Simulation summary

tetragonal AgY2O2 [No. 139] / DFT (r2SCAN) / average Ag Bader charge -1.20 e / average Y Bader charge 2.04 e / average O Bader charge -1.44 e
Pr2ReO5 [I4/m] / DFT (r2SCAN) / average Pr Bader charge 2.27 e / average Re Bader charge 1.94 e / average O Bader charge -1.30 e
monoclinic FeMg3O4 [No. 12] / r2SCAN+U / average Mg Bader charge 1.75 e / average Fe Bader charge 1.39 e / average O Bader charge -1.66 e
orthorhombic PtIrCa [No. 74] / DFT (r2SCAN) / average Ca Bader charge 1.40 e / average Ir Bader charge -0.66 e / average Pt Bader charge -0.74 e
orthorhombic Pb2Cs2I5Br [No. 38] / r2SCAN+rVV10 / average Cs Bader charge 0.85 e / average Pb Bader charge 1.05 e / average I Bader charge -0.63 e / average Br Bader charge -0.67 e
orthorhombic In3Ni2Sr3 [No. 63] / DFT (r2SCAN) / average Sr Bader charge 1.30 e / average Ni Bader charge -0.89 e / average In Bader charge -0.71 e
monoclinic Na2GeSe3 [No. 14] / r2SCAN+rVV10 / average Na Bader charge 0.86 e / average Ge Bader charge 1.02 e / average Se Bader charge -0.91 e
tetragonal AuNi2Sc3 [No. 123] / DFT (r2SCAN) / average Sc Bader charge 1.53 e / average Ni Bader charge -1.54 e / average Au Bader charge -1.52 e
Rb2Ge2Se5 [C2/c] / r2SCAN+rVV10 / average Rb Bader charge 0.83 e / average Ge Bader charge 1.04 e / average Se Bader charge -0.75 e
triclinic C10H11N3O4 [No. 2] / r2SCAN+rVV10 / average C Bader charge 0.57 e / average H Bader charge 0.22 e / average O Bader charge -1.25 e / average N Bader charge -1.05 e
CaAg3In2 [Cmcm] / DFT (r2SCAN) / average Ca Bader charge 1.43 e / average Ag Bader charge -0.54 e / average In Bader charge 0.10 e
hexagonal MnTi6Sb2 [No. 189] / DFT (r2SCAN) / average Ti Bader charge 0.99 e / average Mn Bader charge -2.28 e / average Sb Bader charge -1.82 e